We ran LAK on r2SCAN geometries on rutile GeO2 (P42/mnm) with a 2.08% W fraction on the Ge sublattice (7.5×10²⁰ cm⁻³) (neutral dopants repeated periodically, r2SCAN lattice constants of the undoped host, site symmetry mmm (D2h), SOC neglected) (remark: not checked against measurements; another form is close in energy, and other methods may prefer it) and found that its theoretical centre of gravity of the lowest majority-spin impurity band in the gap above the valence-band edge is 1.69 eV, its theoretical bottom of the lowest majority-spin impurity band in the gap, above the valence band edge is 1.69 eV, its theoretical top of the lowest majority-spin impurity-derived gap band above Ev is 1.70 eV, its occupied fraction of the lowest majority-spin defect band in the energy gap is 100 %, its localization on W of the lowest majority-spin impurity band in the gap is 78 % and its percentage of the lowest majority-spin in-gap impurity band on the neighbors of W is 7 %.
We ran TASK on r2SCAN geometries on MgZnO2 in space group Pmc2₁ doped to 2.6×10²¹ cm⁻³ with Sb on the Zn sublattice (12.5% of sites) (ordered-alloy crystal, periodically repeated neutral dopant, fixed undoped r2SCAN cell, mirror-only (m) site, no spin–orbit coupling) (remark: not checked against measurements; the host is distorted throughout the cell; another form is close in energy, and other methods may prefer it) and found that its theoretical centre of gravity of the lowest majority-spin impurity band in the gap above the valence-band edge is 1.03 eV, its theoretical bottom of the lowest majority-spin impurity band in the gap, above the valence band edge is 0.79 eV, its theoretical top of the lowest majority-spin impurity-derived gap band above Ev is 1.12 eV, its occupied fraction of the lowest majority-spin defect band in the energy gap is 100 %, its localization on Sb of the lowest majority-spin impurity band in the gap is 24 % and its percentage of the lowest majority-spin in-gap impurity band on the neighbors of Sb is 61 %.